DFT results

S diffusion along the Σ9 (221)[11̄0] STGB in fcc Ir
functional: DFT (PBEsol)
remark: the same calculation in r2SCAN missed its lab check
relative stability of substitutional S (energy above the lowest-energy S state there): 0.00 eV
excess energy of the S_Ir–V_Ir defect complex over the most favorable S state there: 0.76 eV
S interstitial(cy) energy relative to the S ground-state configuration there: 0.04 eV